Simulation summary

With r2SCAN+rVV10, we obtain for a shorted capacitor of polar (Pca21) Hf0.5Zr0.5O2 (001) between W(110) electrodes (8 cation planes thick, ordered alloy, bcc W strained to fit the film, single domain, polarization counted from cubic fluorite, with Ga in place of all the outermost cations and 1/2 O removed for each outermost cation at its top interface, polarized away from the top interface) (remark: not checked against measurements; an interface reacted) an electron barrier shift ΔΦ_e at the upper interface (nonstoichiometric minus stoichiometric) of 1.35 eV. With r2SCAN with semicore states, we obtain for an O atom (bonded to 1 Ga and 3 Zn at 1.90 to 2.02 Å) in amorphous In-Ga-Zn oxide (In:Ga:Zn = 2:1:3) (defect-free, quenched sample 5) (remark: such values missed their lab check; a learned potential made the glass; the sign means little, as η is near 1) a ¹⁷O quadrupole coupling constant (C_Q) of -2.03 MHz.